Simulation summary

product-side complex on the gas-phase ligand-exchange pathway from TaH3(CH3O)2 + AlH3 to TaH4(CH3O) + AlH2(CH3O), singlet state | PBE0-D3(BJ)//ωB97X-D3(BJ) (remark: not checked against measurements) | H_rel (298 K, separated reactants as zero) -147.6 kJ mol⁻¹
TiF2 adsorbed on Al-terminated γ-TiAl(110) precovered with 17.5 Al per nm², 1.37 nm² cell | RPBE//rev-vdW-DF2 (remark: the same calculation in rev-vdW-DF2 missed its lab check on clean surfaces) | formation energy, ΔE_form, using solid Ti, HF gas and H2 gas as references -3.13 eV
polar orthorhombic (Pca21) Hf0.5Zr0.5O2 with Ba on 6.25% of the cation sites and compensating vacancies on 3.12% of the O sites, clamped to the polar phase's (001) plane at +2% biaxial strain, in its own lowest orientation, one quasi-random Hf15Zr15Ba2O62 cell | HSE06 on r2SCAN+rVV10 geometries (remark: not checked against measurements) | highest occupied energy level vs. that of the ferroelectric Pca2_1 film, aligned on the anions -0.04 eV | conduction band edge relative to that of the polar Pca21 film, with levels aligned at the anions 0.10 eV
baddeleyite (ZrO2), Nb_Zr-V_O pair, most favourable atomic arrangement for each defect charge | HSE06 (remark: the supercell may bias an open shell's anisotropy; not checked against measurements) | dE_f/dε_∥ ((001) biaxial strain, tension positive, charge state -1, EF = E_VBM) -40 meV/% | strain derivative of the defect formation energy under uniaxial tension along [100], charge state -1, Fermi level at the VBM -37 meV/%
α-Al2O3 in R-3c, Mg_Al-Cu_i pair, charge +1, spin 1/2, about C1 symmetry, nucleus: Al with 6 O at 1.82 to 1.98 Å and 1 Cu at 2.26 Å, 2.26 Å from the atom with the most spin | HSE06 (remark: the isotropic part lacks core polarization) | ²⁷Al isotropic hyperfine coupling constant -5.38 MHz | axial part b of the aluminum-27 hyperfine interaction (A∥ = A_iso + 2b) 0.92 MHz
interfacial O-vacancy–NH complex at the monoclinic HfO2(001)/amorphous SiO2 interface, d = 0.7 Å from interface 1 into m-HfO2 | HSE06 (remark: one site in one model; the passivant doesn't stay bonded at the defect; the defect moves or rebonds away from this site) | total spin moment in charge state +4 2 Bohr magnetons | maximum Hirshfeld spin moment on a single atom (N), charge state +4 0.98 Bohr magnetons
Ge(110), H-capped at every top Ge atom, with Br in place of 8.8 H per nm², A = 1.36 nm² per surface cell | r2SCAN+rVV10 (remark: a rebuilt layer, which a real surface needn't reach; this method missed its lab check on level shifts) | valence band maximum of the slab's upper half relative to vacuum -5.86 eV | LUMO energy of the top half of the slab with respect to the vacuum level -4.99 eV
180° (110) wall between ferroelectric domains of Pca21 orthorhombic Hf0.75Zr0.25O2, a twin that exchanges a and b, by the operation (b,-a,-c), cations ordered with one Zr in each 12-atom cell | r2SCAN+rVV10 (remark: not checked against measurements; the cell's two walls differ) | EDW 558.9 mJ/m² | areal energy barrier for the whole domain wall to move by one step, oxygen not leaving its cation tetrahedron 101.5 mJ/m² | field needed for barrier-free propagation of the wall as a whole at T = 0 K (oxygen stays in the same cation tetrahedron) 11 MV/cm
the gas-phase protolysis SiH2Cl2 + CH3C(O)OH → SiHCl2OC(CH3)(O) + H2 | PW6B95-D3(BJ)//ωB97X-D3(BJ) | enthalpy of reaction at 298 K -82.4 kJ mol⁻¹
adsorbed Ni(CH2CHCH2)2 on Si-terminated NiSi2(111) carrying 7.8 pre-adsorbed H per nm², lateral cell area: 1.15 nm² | r2SCAN+rVV10//rev-vdW-DF2 (remark: the same calculation in rev-vdW-DF2 missed its lab check on clean surfaces; the layer rearranges into a higher form than its reference, and a lower one may exist) | adsorption energy E_ads (negative = bound) -1.55 eV | adsorption energy relative to that on the clean surface (positive = destabilized) 1.62 eV
SiH3Cl adsorbed on Si-terminated IrSi(011) (axes b < a < c) precovered with 4.4 PF3 per nm², lateral cell area: 1.57 nm² | RPBE//rev-vdW-DF2 (remark: the same calculation in rev-vdW-DF2 missed its lab check on clean surfaces) | adsorption energy E_ads (negative = bound) 0.25 eV
S substituting for Si at the coincidence interface of C54 TiSi2(001) with N-terminated TiN(111), substituting for Si 2.8 Å from the interface plane, one solute atom per 1.38 nm², matched at 7:19 surface cells, rotated by 4.2°, TiN strained by -3.1% and -3.6%, with a the shortest axis and c the longest | r2SCAN (remark: not checked against measurements; an idealized interface, with no sites tried inside the TiN) | energy of the segregated solute minus that of the solute on a substitutional site in bulk TiSi2 -0.65 eV
clean, distorted cubic TaN(100) surface, surface Ta atom (bonded to 5 N, and to Cl of the adsorbate; 0.5 Å below the adsorbate-free surface's top heavy atom; one of 2 alike) beside reacted SOCl2 (split into OS (on Ta) and 2 × Cl (on Ta)), adsorption density 0.65 nm⁻² | PBEsol ΔSCF on r2SCAN+rVV10 geometries (remark: its lab check passed, but had no case like this; the thin slab distorts; the surface is metastable, as it has a lower form; the slab is probably too thin, so it may be 0.4 eV off; its calibration, in a metal, may not carry over; other products may be lower) | Ta 4f7/2 core-level binding energy relative to EF (calibrated against one experimental peak) 23.90 eV
a single Cl adatom on Au(100) | PBEsol (remark: not checked against measurements) | adatom adsorption energy, E_ads = E(slab+atom) − E(slab) − E(atom) -2.937 eV
cleavage of the Si–Cl bond in Si(SiH3)3–Cl (a cluster model of halogen-etched silicon) by HF in aqueous solution, 2 added explicit waters, c(etchant) = 1 mol/L, along the associative path | ωB97M-V/SMD//B3LYP-D4 (remark: this method missed its lab check) | Δ‡G at 25 °C (greatest increase from the reactants or any preceding local minimum) 58.2 kJ mol⁻¹ | per-bond log10 TST rate (rate in s⁻¹) for 1 M etchant at T = 25 °C 2.6 | dilute-limit log k at 25 °C (k = second-order Eyring rate constant per bond in M⁻¹ s⁻¹) 2.6
MoSi2 in I4/mmm, Ga solute, chemical-potential range limited by precipitation of the pure elements or by vacancies forming spontaneously, without other compounds as competing phases | RPBE on r2SCAN geometries (remark: the same calculation in r2SCAN missed its lab check; may not be converged with the cell's size; this route is in doubt) | equilibrium Ea for Si-vacancy-assisted diffusion from the ground-state site, Mo-rich 2.14 eV | equilibrium activation energy Q for diffusion via Si vacancies in the Si-rich limit, measured from its lowest-energy site 2.83 eV
InGaZnO4 glass, reaction In-O + NH3 → In-NH2 + H-O of one molecule with one In-O bond, at one 2.27 Å bond picked for a low product, with the attacked In bonded to 5 O, and the leaving O to 1 Ga, 2 Zn and 1 In at angles of 90°, 95° and 118° to the bond | r2SCAN+rVV10 (remark: not checked against measurements; a learned potential made the glass; other bonds change too; the search is unsure in glasses with a metal; includes a lasting rearrangement of the glass) | energy of the pre-reaction complex relative to the gas-phase molecule and the bare glass -0.27 eV
IrO2 in P42/mnm, (101) surface, rutile-type structure, 15.5 Å slab, relaxed in the 1×1 cell, cut between atomic planes 0.99 Å apart, with O outermost on both sides, for the Ir atom 0.76 Å below the outermost atom | r2SCAN | outward relaxation relative to the bulk-terminated position -0.03 Å | lateral displacement relative to the bulk-terminated position 0.12 Å | Bader effective charge Q 1.73 e | nearest Ir–O separation 1.876 Å
amorphous indium gallium tin oxide (In:Ga:Sn = 1:1:1 in atomic ratio) with interstitial hydrogen, charge state +1, H forms a hydroxyl on an O with two Sn neighbours (2.13, 2.34 Å), nearest other O 2.3 Å from H | r2SCAN (remark: a learned potential made the glass; this method's wavenumbers just missed their lab check) | harmonic wavenumber of the O–H stretching mode 3641 1/cm | length of the O–H bond 0.972 Å | net Bader charge of H 0.59 e
a-InGaZnO (In:Ga:Zn = 1:1:2), O atom (bonded to 1 In, 1 Ga and 2 Zn; 2.76 Å from the defect) at an O vacancy with one H 2.4 Å away (charge -1; as H on metal; the missing O was bonded to 1 In, 1 Ga and 2 Zn; the metals nearest to the vacant site are Zn at 1.5 Å, Zn at 1.6 Å, In at 2.0 Å, Ga at 3.0 Å and Ga at 3.6 Å) | r2SCAN (remark: such values missed their lab check; a learned potential made the glass; it may ionize in a larger cell; metals trap two of the electrons, and in HSE06 such forms are almost never as stable as charge +1; includes a lasting rearrangement of the glass) | oxygen-17 quadrupolar coupling C_Q 3.26 MHz | quadrupolar asymmetry 0.76
W in Im-3m, Ru solute atom at the (110) surface, unreconstructed vicinal (5 4 -1) surface, steps along [1-11], terrace width 11.6 Å, one Ru per 8.2 Å of step length, Ru adatom attached to the step | PBEsol | magnetic moment on the Ru atom 0.0 Bohr magnetons
gas-phase dissociative ionization e⁻ + MnCp(CO)2(PF3) → MnCp(CO)2⁺ + PF3 + 2 e⁻ | PBE0-D3(BJ)//ωB97X-D3(BJ) (remark: not checked against measurements; the double hybrid and the other functionals disagree; a ground state's spin is unsure) | 0 K thermochemical limit for the reaction 8.66 eV
WN in Pm-3m, C_i center, preferred site, C with 6 W nearest neighbors, CH4 as C source and H2 as by-product | r2SCAN+rVV10 on rescaled r2SCAN geometries (remark: not checked against measurements) | dissolution energy neglecting zero-point vibrations 1.37 eV | ZPE-corrected solution energy (ZPE from r2SCAN) 0.83 eV
Fe on Ga's site with added H near the interface of Si3N4 on the polar faces of GaN, distance from interface 1 3.2 Å, within GaN, (0001) Ga-face in contact with Si3N4 | TASK (remark: one site in one model; its depth differs with its charge; not checked against measurements) | +1/0 CTL relative to the GaN VBM 1.45 eV
wurtzite AlN, Ga_Al-N_i pair, charge +1, spin 1, about Cs symmetry, nucleus: N with 3 Al at 1.87 to 1.91 Å and 1 Ga at 1.89 Å, 2.85 Å from the atom with the most spin, mean of 2 alike | HSE06 | ¹⁴N A-tensor eigenvalue of smallest magnitude 1.98 MHz | nitrogen-14 hyperfine interaction tensor eigenvalue with the middle absolute value 2.01 MHz | largest-magnitude principal value of the ¹⁴N hyperfine tensor 4.80 MHz | core contribution to A_iso(¹⁴N) -0.77 MHz
Hf2Si2O5N2 glass, reaction Hf-O + NH3 → Hf-NH2 + H-O of one molecule with one Hf-O bond, one representative reaction site, r(Hf–O) = 2.33 Å, first shell of attacked Hf: 5 O + 2 N, of leaving O: 1 Si + 2 Hf, at 87° and 108° from the O–Hf bond | r2SCAN+rVV10 (remark: a learned potential made the glass) | calculated Eg (Γ point, unreacted cell without the molecule) 3.23 eV | calculated supercell band gap at Γ with the unreacted molecule nearby 3.46 eV
α-quartz SiO2 in P3_221, Ge_Si-O_i pair, most favourable atomic arrangement for each defect charge | r2SCAN (remark: not checked against measurements) | relaxation volume of the defect with charge -1, electron chemical potential at the VBM 14.1 Å³ | charge-state -1 relaxation volume, Fermi level pinned to the conduction band edge -0.8 Å³
Mo(110) with no preadsorbed species, loss peak (mostly the symmetric C-H stretch of CH3 bonded to Si) in the infrared difference spectrum (after less before, reacting groups only, field normal to the surface, 20 cm-1 line width) of the step F* + SiMe3* → SiMe3F (earlier: SiMe3F dissociates at its bond to F), A_cell = 1.1 nm² | r2SCAN+rVV10 (remark: not checked against measurements; the product may have lower forms) | loss of infrared intensity per cell, expressed as that of a single line of equal height 8.6 km/mol
c-BP, In_B center, charge-neutral | r2SCAN + T-matrix (remark: not checked against measurements) | lowest resonant phonon-scattering frequency, sharp or broad, from the scattering phase shifts 3.5 THz
SiOₓ glass (x = 1.75, simulated as Si40O70), reaction Si-Si + NH3 → Si-NH2 + H-Si of one molecule with one Si-Si bond, attack on Si bonded to 3 O and 1 Si at one representative 2.31 Å bond, displacing Si bonded to 3 O and 1 Si at 104°, 112° and 113° to the breaking bond | PBE0-D3(BJ) on r2SCAN+rVV10 geometries (remark: not checked against measurements; the glass is a bond-switching model; other bonds change too) | energy of the pre-reaction complex relative to the gas-phase molecule and the bare glass 0.43 eV
bare Pt(111), C atom (bonded to O and 2 C, and to Pt of the surface) of intact adsorbed acetylacetone (enol), coverage 0.94 per nm² | r2SCAN+rVV10 | length of the C–O bond 1.37 Å | length of the shortest carbon–carbon bond 1.50 Å | maximum C–C bond length 1.51 Å | C–Pt bond length to the surface 2.13 Å | height h above the top non-H atom of the adsorbate-free slab 2.1 Å
cassiterite (SnO2), Ca_Sn center, spin-1/2 center with charge -1, near-Cs symmetry | DD-PBE0 on HSE06 geometries | total spin-up minus spin-down population of the Ca atoms 0.00 electrons | total spin-up minus spin-down population of the O atoms 1.02 electrons | total spin-up minus spin-down population of the Sn atoms -0.01 electrons